Simulation summary

plutonium palladium carbide PuPd3C (space group Pm-3m, #221); HSE06 hybrid DFT (remark: doubtful; without LO-TO splitting); highest-frequency Γ mode without LO–TO splitting 402 1/cm